Computed values

[PBEsol] TaNbC2 (tantalum niobium carbide) (R3m), neutral C monovacancy (site 2 of 2), 28-atom cell, from the pure elements: energy of formation = 2.18 eV